Task: estimate the r2SCAN result for SrAl2O4 (space group P2_1) (remark: signs depend on the cell's orientation).
Answer: piezoelectric coefficient e14 0.15 C/m², piezoelectric coefficient e16 0.05 C/m², piezoelectric coefficient e21 0.01 C/m², piezoelectric coefficient e22 0.94 C/m², piezoelectric coefficient e23 0.14 C/m² and piezoelectric coefficient e25 0.12 C/m²

Task: estimate the HSE06 with spin–orbit coupling result for holes in CaSnF6 (space group R-3) (remark: The holes are so heavy that they may hop rather than move in bands, which the calculation assumes).
Answer: Seebeck coefficient S at T = 900 K and doping concentration 1e+18 cm⁻³ 950 uV/K, Seebeck coefficient S at T = 900 K and doping concentration 1e+19 cm⁻³ 752 uV/K, Seebeck coefficient S at T = 900 K and doping concentration 1e+20 cm⁻³ 554 uV/K and Seebeck coefficient S at T = 900 K and doping concentration 1e+21 cm⁻³ 355 uV/K

Q: What does r2SCAN give for Mg2ZnBN3 (space group P6_3/mmc) (at 600 K)?
A: The median speed of heat-carrying phonons along the lowest-κ direction is 2.7 km s⁻¹ and the median phonon scattering time for heat-carrying modes in the direction of poorest heat conduction is 5.5 ps.

Q: What does r²SCAN with spin–orbit coupling give for free carriers (electrons) in NaCl-type NdN (remark: The undoped crystal's own electrons and holes change the coefficient by 10 μV/K or more up to 10¹⁸ per cm³ at 300 K, up to 10¹⁹ at 600 K and up to 10²⁰ at 900 K, and the second set's often at heavier doping and lower temperature too. Those values hang on the gap, and on giving electrons and holes the same relaxation time. r2SCAN usually makes a gap too narrow. In the DFT code and without spin-orbit coupling, HSE06 gives these bands a gap of 0.58 eV)?
A: The (S²σ/τ)_max at T = 900 K subject to abs(S) ≥ 100 μV/K is 34 ×10¹⁰ W/(m K² s).